[HSE06] polar orthorhombic (Pca21) HfO2 with Se on 6.25% of the anion sites, stress-free, Hf32O60Se4 cell (remark: not checked against measurements): Hill average of the bulk modulus, KH = 196 GPa, isotropic aggregate shear modulus, (GV + GR)/2 = 89 GPa
[r²SCAN+rVV10] polar o-HfO₂ co-doped on the cation sublattice with Si (3.12%) and Ce (3.12%), fully relaxed, single Hf₃₀SiCeO₆₄ SQS (remark: not checked against measurements; uncertain, as one strain is very soft): Hill average of the bulk modulus, KH = 212 GPa, isotropic aggregate shear modulus, (GV + GR)/2 = 108 GPa
[r²SCAN+rVV10] polar orthorhombic (Pca21) Hf0.25Zr0.75O2 with Sc on 12.5% of the cation sites and compensating vacancies on 3.12% of the O sites, stress-free, one quasi-random Zr21Hf7Sc4O62 cell (remark: not checked against measurements): Hill average of the bulk modulus, KH = 202 GPa, isotropic aggregate shear modulus, (GV + GR)/2 = 84 GPa
[r²SCAN+rVV10] polar orthorhombic (Pca21) HfO2 with La on 12.5% of the cation sites and compensating vacancies on 3.12% of the O sites, with the dopants filling adjacent cation planes in turn, normal to the polar phase's b axis, stress-free, Hf28La4O62 cell (remark: not checked against measurements): Hill average of the bulk modulus, KH = 199 GPa, isotropic aggregate shear modulus, (GV + GR)/2 = 96 GPa
[r2SCAN] polar orthorhombic (Pca21) Hf0.25Zr0.75O2 with Ca on 6.25% of the cation sites and compensating vacancies on 3.12% of the O sites, stress-free, one quasi-random Zr23Hf7Ca2O62 cell (remark: not checked against measurements): Hill average of the bulk modulus, KH = 199 GPa, isotropic aggregate shear modulus, (GV + GR)/2 = 95 GPa
[HSE06] polar orthorhombic (Pca21) HfO2 with Sr on 3.12% of the cation sites, compensating vacancies on 1.56% of the O sites and uncompensated vacancies on 3.12% of the O sites, stress-free, one quasi-random Hf31SrO61 cell (remark: not checked against measurements): Hill average of the bulk modulus, KH = 203 GPa, isotropic aggregate shear modulus, (GV + GR)/2 = 105 GPa
[r2SCAN] polar orthorhombic (Pca21) ZrO2 with Ge on 6.25% of the cation sites and Ti on 6.25% of the cation sites, stress-free, one quasi-random Zr28Ge2Ti2O64 cell (remark: not checked against measurements; the polar phase is strongly distorted; uncertain, as one strain is very soft): Hill average of the bulk modulus, KH = 166 GPa, isotropic aggregate shear modulus, (GV + GR)/2 = 65 GPa
[r²SCAN+rVV10] Ho-doped monoclinic ZrO₂ (P21/c) with Ho on 18.8% of cation sites and charge-compensating vacancies on 4.69% of O sites, fully relaxed, single Zr₂₆Ho₆O₆₁ SQS (remark: not checked against measurements): Hill average of the bulk modulus, KH = 174 GPa, isotropic aggregate shear modulus, (GV + GR)/2 = 82 GPa
[r²SCAN+rVV10] polar orthorhombic (space group No. 29) Hf₀.₅Zr₀.₅O₂ with Sr on 3.12% of cation sites, compensating V_O on 1.56% and uncompensated V_O on 1.56% of O sites, fully relaxed, single Zr₁₆Hf₁₅SrO₆₂ SQS (remark: not checked against measurements): Hill average of the bulk modulus, KH = 212 GPa, isotropic aggregate shear modulus, (GV + GR)/2 = 104 GPa
[PBEsol] Ce-doped o-ZrO₂ (Pca2₁) at 12.5% of the cation sites, with the dopants layered in successive adjacent cation planes perpendicular to a, relaxed lattice, Zr₂₈Ce₄O₆₄ simulation cell (remark: not checked against measurements): Hill average of the bulk modulus, KH = 199 GPa, isotropic aggregate shear modulus, (GV + GR)/2 = 95 GPa
[PBEsol] Pca2₁ Hf₀.₅Zr₀.₅O₂ with 18.8% Tb on cation sites, compensated by vacancies on 4.69% of O sites, fully relaxed, single Hf₁₃Zr₁₃Tb₆O₆₁ SQS (remark: not checked against measurements; the polar phase is strongly distorted; a more distorted form of the stress-free polar phase is lower): Hill average of the bulk modulus, KH = 190 GPa, isotropic aggregate shear modulus, (GV + GR)/2 = 76 GPa
[r2SCAN] polar orthorhombic (space group No. 29) Hf₀.₅Zr₀.₅O₂ co-substituted with Gd (6.25% of cation sites) and Si (3.12% of cation sites) plus compensating O-site vacancies (1.56% of O sites), fully relaxed, single Zr₁₅Hf₁₄Gd₂SiO₆₃ SQS (remark: not checked against measurements): Hill average of the bulk modulus, KH = 195 GPa, isotropic aggregate shear modulus, (GV + GR)/2 = 91 GPa
[HSE06] polar orthorhombic (Pca21) HfO2 with La on 12.5% of the cation sites and F on 6.25% of the anion sites, stress-free, one quasi-random Hf28La4O60F4 cell (remark: not checked against measurements): Hill average of the bulk modulus, KH = 191 GPa, isotropic aggregate shear modulus, (GV + GR)/2 = 95 GPa
[HSE06] polar o-HfO₂ co-doped on the cation sublattice with Sr (3.12%) and Mo (3.12%), fully relaxed, single Hf₃₀SrMoO₆₄ SQS (remark: not checked against measurements): Hill average of the bulk modulus, KH = 176 GPa, isotropic aggregate shear modulus, (GV + GR)/2 = 104 GPa
[LDA] Pca2₁ ZrO₂ with 12.5% Ho on cation sites, compensated by vacancies on 3.12% of O sites, fully relaxed, single Zr₂₈Ho₄O₆₂ SQS (remark: not checked against measurements; a more distorted form of the stress-free polar phase is lower): Hill average of the bulk modulus, KH = 219 GPa, isotropic aggregate shear modulus, (GV + GR)/2 = 89 GPa
[r2SCAN] Al,Cl-codoped polar orthorhombic ZrO₂ (Pca2₁) with Al on 6.25% of cation sites and Cl on 3.12% of anion sites, fully relaxed, single Zr₃₀Al₂O₆₂Cl₂ SQS (remark: not checked against measurements; uncertain, as one strain is very soft): Hill average of the bulk modulus, KH = 166 GPa, isotropic aggregate shear modulus, (GV + GR)/2 = 85 GPa
[r²SCAN+rVV10] Ti-doped polar orthorhombic Hf₀.₂₅Zr₀.₇₅O₂ (Pca2₁) with Ti on 3.12% of cation sites, fully relaxed, single Zr₂₄Hf₇TiO₆₄ SQS (remark: not checked against measurements): Hill average of the bulk modulus, KH = 204 GPa, isotropic aggregate shear modulus, (GV + GR)/2 = 110 GPa
[r²SCAN+rVV10] polar o-ZrO₂ co-doped on the cation sublattice with La (12.5%) and Mo (6.25%), fully relaxed, single Zr₂₆La₄Mo₂O₆₄ SQS (remark: not checked against measurements; uncertain, as one strain is very soft): Hill average of the bulk modulus, KH = 168 GPa, isotropic aggregate shear modulus, (GV + GR)/2 = 79 GPa
[PBEsol] polar orthorhombic (space group No. 29) HfO₂ co-substituted with Al (3.12% of cation sites) and Y (3.12% of cation sites) plus compensating O-site vacancies (1.56% of O sites), fully relaxed, single Hf₃₀AlYO₆₃ SQS (remark: not checked against measurements): Hill average of the bulk modulus, KH = 204 GPa, isotropic aggregate shear modulus, (GV + GR)/2 = 102 GPa
[PBEsol] polar o-HfO₂ co-doped on the cation sublattice with La (6.25%) and V (6.25%), fully relaxed, single Hf₂₈La₂V₂O₆₄ SQS (remark: not checked against measurements; uncertain, as one strain is very soft): Hill average of the bulk modulus, KH = 185 GPa, isotropic aggregate shear modulus, (GV + GR)/2 = 84 GPa
[r²SCAN+rVV10] polar o-HfO₂ co-doped on the cation sublattice with Ca (6.25%) and Ta (12.5%), fully relaxed, single Hf₂₆Ta₄Ca₂O₆₄ SQS (remark: not checked against measurements; the atoms moved further after the cell was relaxed, which leaves some stress): Hill average of the bulk modulus, KH = 213 GPa, isotropic aggregate shear modulus, (GV + GR)/2 = 112 GPa
[LDA] La,Cl-codoped polar orthorhombic ZrO₂ (Pca2₁) with La on 6.25% of cation sites and Cl on 3.12% of anion sites, fully relaxed, single Zr₃₀La₂O₆₂Cl₂ SQS (remark: not checked against measurements): Hill average of the bulk modulus, KH = 196 GPa, isotropic aggregate shear modulus, (GV + GR)/2 = 98 GPa
[r²SCAN+rVV10] gallium-doped tetragonal Hf₀.₂₅Zr₀.₇₅O₂ (space group P42/nmc) with Ga on 12.5% of its cation sites and compensating vacancies on 3.12% of its O sites, fully relaxed, single Zr₂₁Hf₇Ga₄O₆₂ SQS (remark: not checked against measurements; the tetragonal cell is distorted, and is tetragonal only on average): Hill average of the bulk modulus, KH = 205 GPa, isotropic aggregate shear modulus, (GV + GR)/2 = 83 GPa